Simulation summary

Within DFT-r2SCAN, interstitial La in amorphous Ni₆₀Nb₄₀ (relaxed from the largest voids, mean over sites) (remark: a learned potential made the glass) is found to have a La Bader charge at the local minimum of 0.95 e, a VB(La), relaxed site of 18.7 Å^3, a magnetic moment of La at its equilibrium site of 0 μB and a nearest-neighbor distance of La in the relaxed structure of 2.52 Å.
interstitial La in amorphous W₂C (relaxed from the largest voids, mean over sites) was studied in DFT-r2SCAN (remark: a learned potential made the glass), where its La Bader charge at the local minimum equals 1.31 e, its VB(La), relaxed site equals 17.9 Å^3, its magnetic moment of La at its equilibrium site equals 0 μB and its nearest-neighbor distance of La in the relaxed structure equals 2.46 Å.
Within DFT-PBEsol, brittle cleavage along a (0001) sheet of La solutes occupying Co lattice sites in Co (cobalt) (space group P6₃/mmc) (4.78 La per nm² or 1 per 4 primitive cells of the plane, neutral cell, cut between atomic planes 1.98 Å apart, with La on the relaxed surface after cleaving) is found to have a partial charge on lanthanum from Bader analysis of 1.06 e, a shortest lanthanum-cobalt distance of 2.778 Å, a La height above the topmost host atom of 1.30 Å and a μ(La) of 0.16 μB.
Within DFT-r2SCAN, a single La interstitial in borosilicate glass containing four B per 15 Si atoms (charge +2, mean over cells' lowest sites) (remark: the glass is a bond-switching model) is found to have an atoms-in-molecules (AIM) charge on La of 1.77 e and a total spin magnetic moment of 1 μB.
An yttrium–hydrogen defect pair (Y_La–Hᵢ) in A-lanthanum oxide (charge +1) was studied in DFT-r2SCAN, where its ⟨q_Bader⟩ over 2 La atoms at 3.3 Å from the defect centre equals 2.08 e, its Bader atomic charge at a single O site (distance to defect centre: 3.4 Å) equals -1.37 e, its Bader atomic charge at a single La site (distance to defect centre: 3.4 Å) equals 2.10 e, its Bader atomic charge at a single La site (distance to defect centre: 3.5 Å) equals 2.10 e, its Bader atomic charge at a single O site (distance to defect centre: 3.5 Å) equals -1.36 e and its Bader atomic charge at a single La site (distance to defect centre: 3.7 Å) equals 2.09 e.